GaBP2 (#115) by DFT (PBEsol) -> elastic stiffness c33 228.4 GPa, elastic stiffness c44 100.7 GPa, polycrystalline Poisson's ratio ν (Hill average) 0.211, calculated Vickers hardness (empirical relation) 12.68 GPa, polycrystalline longitudinal elastic wave velocity vl 7.739 km/s, transverse wave speed cT in a polycrystalline solid 4.686 km/s
pyrite-type MgO2, -1% biaxial strain in the (001) plane by MS-PBEl -> elastic strain energy 1.971 meV atom⁻¹, mean biaxial stress (tension positive) -2.826 GPa
AsNS2F6 (C2/m), at 0.5 GPa by PET-OMat-S+D3(BJ) (machine-learned potential) (remark: without LO-TO splitting) -> highest phonon wavenumber at q = 0 (without LO–TO splitting) 1509 1/cm
KBa2SbO (#123) by mBJ -> electron band mass 0.26 m₀
CaCuO2 (P4/mmm), +1.5% uniaxial strain along [110] by PET-MAD-S 1.6 (machine-learned potential) -> frequency of the lowest Γ-point optical mode (negative values denote imaginary frequencies) 119.1 1/cm
KAuH3 (#139) by DFT (PBEsol) -> bulk elastic modulus 21 GPa
Ag3PS4 (#31) by DFT (r2SCAN) (remark: without LO-TO splitting) -> highest phonon wavenumber at q = 0 (without LO–TO splitting) 533 1/cm
Na2Li4AcScP4 (#12) by DFT (PBEsol) -> harmonic mean of the directional hole effective masses 0.362 m₀, Hill-averaged shear modulus GH 40.48 GPa, VRH Young's modulus 95.38 GPa, maximum phonon frequency at Γ (simulation cell) 472.3 1/cm, ΔH_mix relative to NaLi2AcP2 (P-3m1) and NaLi2ScP2 (P-3m1) 52.93 meV atom⁻¹, polycrystalline Poisson's ratio ν (Hill average) 0.178